Calculated properties

| Formula | Symmetry | Case | Method | Result |
|---|---|---|---|---|
| ordered In0.75Al0.25P(11-20) surface | R-3m | 3.8 Å thick layer | DFT-PBEsol | work function 4.7 eV |
| La2Ag3Cu2 | C2/m | neutral v_La, 28-atom supercell | r²SCAN+rVV10+SOC | mean density of states in a window of roughly ±0.4 eV centred on EF 0.550 states/eV per atom |
| Ti6CuNi | P4/mmm | - | DFT-HSE06 | mean density of states in a window of roughly ±0.4 eV centred on EF 0.814 states/eV per atom |
| BaPbHf2O6 | Pmm2 | N_O (site 4 of 4), 16.7% N doping | DFT-r2SCAN | length of lattice vector a 4.151 Å; lattice parameter b 8.570 Å; lattice parameter c 4.136 Å; avg. dopant–NN distance (2 neighbors) 2.225 Å; relative change in mean atomic volume 2.841 % |